DFT results

Calculations on Cu2Au4Ni (I4/mmm) with hybrid DFT (HSE06) yield a density of electronic states g(E) within roughly 0.4 eV on either side of the Fermi level of 0.274 states/eV per atom.